First-principles data

| Formula | System | Functional | Remark | Result |
|---|---|---|---|---|
| the reaction CH3CH(CH3)NCH2* → CH3CH(CH3)NCH* + H* on Al/Ni-terminated NiAl(110) | - | harmonic transition-state theory on rev-vdW-DF2 | this method missed its lab check on barriers | log10 k$_{fwd}$ (s⁻¹) at 200 °C 9.9; log10 k$_{fwd}$ (s⁻¹) at 300 °C 10.5; log10 k$_{fwd}$ (s⁻¹) at 400 °C 10.9; common logarithm of the rate constant of the back reaction in s⁻¹ per site, at 300 °C and unit coverages 7.8; log10 of the reactive sticking coefficient at 300 °C 0.0 |
| the reaction cyclo[C(C(C)(CH2))CCC(CH3)(O)CHCH]* → cyclo[C(C(C)(CH))CCC(CH3)(O)CHCH]* + H* on Ru(10-11) | - | harmonic transition-state theory on r2SCAN+rVV10//rev-vdW-DF2 | the same calculation in rev-vdW-DF2 missed its lab check on barriers | log10 k$_{fwd}$ (s⁻¹) at 200 °C 6.7; log10 k$_{fwd}$ (s⁻¹) at 300 °C 7.9; log10 k$_{fwd}$ (s⁻¹) at 400 °C 8.7; common logarithm of the rate constant of the back reaction in s⁻¹ per site, at 300 °C and unit coverages 6.6 |
| fragmentation of surface-bound CH$_{3}$NH$_{2}$ into surface-bound CH$_{3}$ and NH$_{2}$ on the Si-terminated (021) plane of C49-type TiSi$_{2}$ (a shortest, b longest) | - | harmonic transition-state theory on r2SCAN+rVV10//rev-vdW-DF2 | the same calculation in rev-vdW-DF2 missed its lab check on barriers | log10 k$_{fwd}$ (s⁻¹) at 200 °C 0.6; log10 k$_{fwd}$ (s⁻¹) at 300 °C 3.0; log10 k$_{fwd}$ (s⁻¹) at 400 °C 4.7; common logarithm of the rate constant of the back reaction in s⁻¹ per site, at 300 °C and unit coverages -13.6; log10 of the reactive sticking coefficient at 300 °C -4.3 |
| the reaction MoO2Cl* → MoO2* + Cl* on Mo/Si-terminated tetragonal MoSi2(110) | - | harmonic transition-state theory on optB88-vdW//rev-vdW-DF2 | the same calculation in rev-vdW-DF2 missed its lab check on barriers; the barrier may be too low, as DFT didn't follow the whole path; the saddle is mainly another motion than the bond's breaking | log10 k$_{fwd}$ (s⁻¹) at 200 °C 4.6; log10 k$_{fwd}$ (s⁻¹) at 300 °C 6.0; log10 k$_{fwd}$ (s⁻¹) at 400 °C 7.0; common logarithm of the rate constant of the back reaction in s⁻¹ per site, at 300 °C and unit coverages 5.6 |
| the reaction CO* → C* + O* on Mo/N-terminated β-Mo2N(001) | - | harmonic transition-state theory on rev-vdW-DF2 | this method missed its lab check on barriers | log10 k$_{fwd}$ (s⁻¹) at 200 °C 1.8; log10 k$_{fwd}$ (s⁻¹) at 300 °C 3.7; log10 k$_{fwd}$ (s⁻¹) at 400 °C 5.0; common logarithm of the rate constant of the back reaction in s⁻¹ per site, at 300 °C and unit coverages -5.5; log10 of the reactive sticking coefficient at 300 °C 0.0 |
| step in which surface-bound Al(CH$_{3}$CH(CH$_{2}$)CH$_{3}$)3 and TiF$_{4}$ react to leave Al(CH$_{3}$CH(CH$_{2}$)CH$_{3}$)3F and TiF$_{3}$ bound to the aluminum-terminated (110) face of gamma-TiAl | - | harmonic transition-state theory on optB88-vdW//rev-vdW-DF2 | the same calculation in rev-vdW-DF2 missed its lab check on barriers; a lower path, on which other bonds change too, may exist; a much lower path may exist; further bonds break past the saddle | log10 of the site-normalized forward rate constant in s⁻¹ at unit coverages, 200 °C -7.5; log10 of the site-normalized forward rate constant in s⁻¹ at unit coverages, 300 °C -3.6; log10 of the site-normalized forward rate constant in s⁻¹ at unit coverages, 400 °C -0.9; common logarithm of the rate constant of the back reaction in s⁻¹ per site, at 300 °C and unit coverages -4.6 |
| CHC(a) → CH(a) + C(a) on the rhodium (211) surface | - | harmonic transition-state theory on r2SCAN+rVV10//rev-vdW-DF2 | the same calculation in rev-vdW-DF2 missed its lab check on barriers; the slab's lower magnetic state isn't used | log10 k$_{fwd}$ (s⁻¹) at 200 °C -2.4; log10 k$_{fwd}$ (s⁻¹) at 300 °C 0.3; log10 k$_{fwd}$ (s⁻¹) at 400 °C 2.3; common logarithm of the rate constant of the back reaction in s⁻¹ per site, at 300 °C and unit coverages -1.6 |
| reaction Mo((CH3)3CN)2(N(CH3)2)2* → Mo((CH3)3CN)2(CH3NCH2)(N(CH3)2)* + H* on Mo(110) precovered with 4.6 H per nm² | 1.75 nm² of surface per periodic cell | harmonic transition-state theory on rev-vdW-DF2 | this method missed its lab check on clean surfaces' barriers; may be too fast, as any rise to the separated fragments isn't counted | log10 k$_{fwd}$ (s⁻¹) at 200 °C 10.4; log10 k$_{fwd}$ (s⁻¹) at 300 °C 10.9; log10 k$_{fwd}$ (s⁻¹) at 400 °C 11.2; base-10 logarithm of the reaction probability per incident gas molecule at 300 °C, if not blocked by the layer 0.0 |
| bond scission in adsorbed CH$_{2}$CCHC(CH$_{2}$)O yielding CH$_{2}$CCHCCH$_{2}$* + O* on the Ni/Si termination of NiSi(010) (Miller indices for b < a < c) | - | harmonic transition-state theory on RPBE//rev-vdW-DF2 | - | log10 k$_{fwd}$ (s⁻¹) at 200 °C 2.7; log10 k$_{fwd}$ (s⁻¹) at 300 °C 4.6; log10 k$_{fwd}$ (s⁻¹) at 400 °C 5.9; common logarithm of the rate constant of the back reaction in s⁻¹ per site, at 300 °C and unit coverages -4.0 |
| surface reaction CH$_{2}$NH_ads → CH$_{2}$_ads + NH_ads over Pt(111) | - | harmonic transition-state theory on optB88-vdW//rev-vdW-DF2 | the same calculation in rev-vdW-DF2 missed its lab check on barriers | log10 k$_{fwd}$ (s⁻¹) at 200 °C -4.4; log10 k$_{fwd}$ (s⁻¹) at 300 °C -1.2; log10 k$_{fwd}$ (s⁻¹) at 400 °C 1.1; common logarithm of the rate constant of the back reaction in s⁻¹ per site, at 300 °C and unit coverages -1.1; log10 of the reactive sticking coefficient at 300 °C -7.2 |
| CNH* dissociation to CN* + H* on the Al$_{3}$Sc(111) surface exposing both Al and Sc | - | harmonic transition-state theory on r2SCAN+rVV10//rev-vdW-DF2 | the same calculation in rev-vdW-DF2 missed its lab check on barriers | log10 k$_{fwd}$ (s⁻¹) at 200 °C 3.4; log10 k$_{fwd}$ (s⁻¹) at 300 °C 5.2; log10 k$_{fwd}$ (s⁻¹) at 400 °C 6.6 |
| the reaction CH3CH(CH3)O* → CH3C(CH3)O* + H* on Ir(111) | - | harmonic transition-state theory on rev-vdW-DF2 | this method missed its lab check on barriers | log10 k$_{fwd}$ (s⁻¹) at 200 °C 12.0; log10 k$_{fwd}$ (s⁻¹) at 300 °C 12.2; log10 k$_{fwd}$ (s⁻¹) at 400 °C 12.4; common logarithm of the rate constant of the back reaction in s⁻¹ per site, at 300 °C and unit coverages 9.3 |
| WCl$_{6}$* → WCl$_{5}$* + Cl* on W(110) | - | harmonic transition-state theory on optB88-vdW//rev-vdW-DF2 | the same calculation in rev-vdW-DF2 missed its lab check on barriers; it probably has a faster way to split | log10 k$_{fwd}$ (s⁻¹) at 200 °C 11.7; log10 k$_{fwd}$ (s⁻¹) at 300 °C 11.9; log10 k$_{fwd}$ (s⁻¹) at 400 °C 12.0; common logarithm of the rate constant of the back reaction in s⁻¹ per site, at 300 °C and unit coverages -19.9; log10 of the reactive sticking coefficient at 300 °C 0.0 |
| reaction Ta((CH3)3CN)(N(CH3)2)(NH)* → Ta((CH3)3CN)(NH)* + N(CH3)2* on N-terminated ε-TaN(10-11) | - | harmonic transition-state theory on optB88-vdW//rev-vdW-DF2 | the same calculation in rev-vdW-DF2 missed its lab check on barriers; the saddle has no imaginary mode on a rigid slab; the barrier may be too low, as DFT didn't follow the whole path | log10 k$_{fwd}$ (s⁻¹) at 200 °C 0.6; log10 k$_{fwd}$ (s⁻¹) at 300 °C 2.5; log10 k$_{fwd}$ (s⁻¹) at 400 °C 3.9; common logarithm of the rate constant of the back reaction in s⁻¹ per site, at 300 °C and unit coverages 5.2 |
| Al(C$_{2}$H$_{5}$)$_{3}$I* + TaI$_{4}$* -> Al(C$_{2}$H$_{5}$)$_{2}$I* + Ta(C$_{2}$H$_{5}$)I$_{4}$* on Al-terminated Al$_{3}$Ta (110) | - | harmonic transition-state theory on optB88-vdW//rev-vdW-DF2 | the same calculation in rev-vdW-DF2 missed its lab check on barriers | log10 of the site-normalized forward rate constant in s⁻¹ at unit coverages, 200 °C -4.5; log10 of the site-normalized forward rate constant in s⁻¹ at unit coverages, 300 °C -1.7; log10 of the site-normalized forward rate constant in s⁻¹ at unit coverages, 400 °C 0.3; common logarithm of the rate constant of the back reaction in s⁻¹ per site, at 300 °C and unit coverages 4.7 |
| MoO$_{2}$Br$_{2}$* + SiH$_{3}$* -> MoO$_{2}$Br* + SiH$_{3}$Br* on Si-terminated Mo$_{3}$Si (110) | - | harmonic transition-state theory on RPBE//rev-vdW-DF2 | close to its periodic image, so may depend on the cell's size; a lower path, on which other bonds change too, may exist | log10 of the site-normalized forward rate constant in s⁻¹ at unit coverages, 200 °C 4.5; log10 of the site-normalized forward rate constant in s⁻¹ at unit coverages, 300 °C 5.9; log10 of the site-normalized forward rate constant in s⁻¹ at unit coverages, 400 °C 6.9; common logarithm of the rate constant of the back reaction in s⁻¹ per site, at 300 °C and unit coverages 2.7 |
| the reaction CHC(O)CF(O)O* → CHCO* + OCFO* on Cu(111) | - | harmonic transition-state theory on r2SCAN+rVV10//rev-vdW-DF2 | the same calculation in rev-vdW-DF2 missed its lab check on barriers | log10 k$_{fwd}$ (s⁻¹) at 200 °C 7.9; log10 k$_{fwd}$ (s⁻¹) at 300 °C 8.8; log10 k$_{fwd}$ (s⁻¹) at 400 °C 9.4; common logarithm of the rate constant of the back reaction in s⁻¹ per site, at 300 °C and unit coverages -5.9 |
| CH$_{3}$NH* dissociation to CH$_{2}$NH* + H* on the RhAl(110) surface exposing both Al and Rh | - | harmonic transition-state theory on rev-vdW-DF2 | this method missed its lab check on barriers | log10 k$_{fwd}$ (s⁻¹) at 200 °C 5.7; log10 k$_{fwd}$ (s⁻¹) at 300 °C 6.9; log10 k$_{fwd}$ (s⁻¹) at 400 °C 7.7; common logarithm of the rate constant of the back reaction in s⁻¹ per site, at 300 °C and unit coverages 7.3 |
| reaction NiCl2* + SiCl3* → NiCl* + SiCl4* on Ni-terminated δ-Ni2Si(100) (axes b < a < c) | - | harmonic transition-state theory on optB88-vdW//rev-vdW-DF2 | the same calculation in rev-vdW-DF2 missed its lab check on barriers; further bonds break past the saddle | log10 of the site-normalized forward rate constant in s⁻¹ at unit coverages, 200 °C 1.9; log10 of the site-normalized forward rate constant in s⁻¹ at unit coverages, 300 °C 3.8; log10 of the site-normalized forward rate constant in s⁻¹ at unit coverages, 400 °C 5.1; common logarithm of the rate constant of the back reaction in s⁻¹ per site, at 300 °C and unit coverages 12.7 |
| Pt(CH$_{3}$)(CO)$_{2}$* → Pt(CO)$_{2}$* + CH$_{3}$* on Si-terminated PtSi(011) (lattice parameters b < a < c) | - | harmonic transition-state theory on RPBE//rev-vdW-DF2 | - | log10 k$_{fwd}$ (s⁻¹) at 200 °C 11.1; log10 k$_{fwd}$ (s⁻¹) at 300 °C 11.4; log10 k$_{fwd}$ (s⁻¹) at 400 °C 11.6; common logarithm of the rate constant of the back reaction in s⁻¹ per site, at 300 °C and unit coverages -3.7 |
| the reaction Cu(iPr-amd)* → Cu* + iPr-amd* on Al-terminated θ-CuAl2(001) precovered with 3.8 CH3 per nm² | 1.83 nm² cell, iPr-amd: N,N'-diisopropylacetamidinate | harmonic transition-state theory on optB88-vdW//rev-vdW-DF2 | the same calculation in rev-vdW-DF2 missed its lab check on clean surfaces' barriers; the surface itself rearranges; the layer rearranges into a lower form than its reference; the search may have missed a lower arrangement of the layer; may be too fast, as any rise to the separated fragments isn't counted | log10 k$_{fwd}$ (s⁻¹) at 200 °C 4.3; log10 k$_{fwd}$ (s⁻¹) at 300 °C 5.7; log10 k$_{fwd}$ (s⁻¹) at 400 °C 6.6; base-10 logarithm of the reaction probability per incident gas molecule at 300 °C, if not blocked by the layer 0.0 |
| cyclo[CH(SiCl$_{2}$)CHCHCHCH](ads) → cyclo[CH(SiCl)CHCHCHCH](ads) + Cl(ads) over Si-terminated CoSi$_{2}$ (111) | - | harmonic transition-state theory on rev-vdW-DF2 | this method missed its lab check on barriers | log10 k$_{fwd}$ (s⁻¹) at 200 °C 9.4; log10 k$_{fwd}$ (s⁻¹) at 300 °C 10.1; log10 k$_{fwd}$ (s⁻¹) at 400 °C 10.5; common logarithm of the rate constant of the back reaction in s⁻¹ per site, at 300 °C and unit coverages 10.4 |
| bond-scission step SiH$_{3}$N(C(CH$_{3}$)(NCH(CH$_{3}$)$_{2}$))(CH(CH$_{3}$)$_{2}$)(ad) → H(ad) + SiH$_{2}$N(C(CH$_{3}$)(NCH(CH$_{3}$)$_{2}$))(CH(CH$_{3}$)$_{2}$)(ad) on the Si-terminated (111) facet of NiSi$_{2}$ | - | harmonic transition-state theory on r2SCAN+rVV10//rev-vdW-DF2 | the same calculation in rev-vdW-DF2 missed its lab check on barriers | log10 k$_{fwd}$ (s⁻¹) at 200 °C 4.1; log10 k$_{fwd}$ (s⁻¹) at 300 °C 5.2; log10 k$_{fwd}$ (s⁻¹) at 400 °C 6.0; common logarithm of the rate constant of the back reaction in s⁻¹ per site, at 300 °C and unit coverages -5.6; log10 of the reactive sticking coefficient at 300 °C -7.5 |
| the reaction SiClCH3* → CH3* + SiCl* on Si-terminated IrSi(011) (axes b < a < c) | - | harmonic transition-state theory on r2SCAN+rVV10//rev-vdW-DF2 | the same calculation in rev-vdW-DF2 missed its lab check on barriers | log10 k$_{fwd}$ (s⁻¹) at 200 °C 3.0; log10 k$_{fwd}$ (s⁻¹) at 300 °C 4.7; log10 k$_{fwd}$ (s⁻¹) at 400 °C 5.9; common logarithm of the rate constant of the back reaction in s⁻¹ per site, at 300 °C and unit coverages 5.3 |
| elementary step WOI$_{3}$* + * → WOI$_{2}$* + I* on tetragonal WSi$_{2}$(112) with Si termination | - | harmonic transition-state theory on optB88-vdW//rev-vdW-DF2 | the same calculation in rev-vdW-DF2 missed its lab check on barriers; the surface itself rearranges | log10 k$_{fwd}$ (s⁻¹) at 200 °C 12.4; log10 k$_{fwd}$ (s⁻¹) at 300 °C 12.3; log10 k$_{fwd}$ (s⁻¹) at 400 °C 12.3; common logarithm of the rate constant of the back reaction in s⁻¹ per site, at 300 °C and unit coverages 6.4 |
| HCl_ads → Cl_ads + H_ads on Al$_{3}$Ti(110), Al-terminated | - | harmonic transition-state theory on rev-vdW-DF2 | this method missed its lab check on barriers | log10 k$_{fwd}$ (s⁻¹) at 200 °C 11.0; log10 k$_{fwd}$ (s⁻¹) at 300 °C 11.2; log10 k$_{fwd}$ (s⁻¹) at 400 °C 11.3; common logarithm of the rate constant of the back reaction in s⁻¹ per site, at 300 °C and unit coverages 1.1; log10 of the reactive sticking coefficient at 300 °C -0.6 |
| IrCl_ad → Ir_ad + Cl_ad on IrAl (110) (Al/Ir termination) | - | harmonic transition-state theory on r2SCAN+rVV10//rev-vdW-DF2 | the same calculation in rev-vdW-DF2 missed its lab check on barriers | log10 k$_{fwd}$ (s⁻¹) at 200 °C 5.5; log10 k$_{fwd}$ (s⁻¹) at 300 °C 6.7; log10 k$_{fwd}$ (s⁻¹) at 400 °C 7.6; common logarithm of the rate constant of the back reaction in s⁻¹ per site, at 300 °C and unit coverages 11.9 |
| the reaction cyclo[CH(SiH2)CHCHCHCH]* → cyclo[CH(SiH)CHCHCHCH]* + H* on Ru/Si-terminated CsCl-type RuSi(110) | - | harmonic transition-state theory on optB88-vdW//rev-vdW-DF2 | the same calculation in rev-vdW-DF2 missed its lab check on barriers | log10 k$_{fwd}$ (s⁻¹) at 200 °C 8.4; log10 k$_{fwd}$ (s⁻¹) at 300 °C 9.3; log10 k$_{fwd}$ (s⁻¹) at 400 °C 10.0; common logarithm of the rate constant of the back reaction in s⁻¹ per site, at 300 °C and unit coverages 10.2 |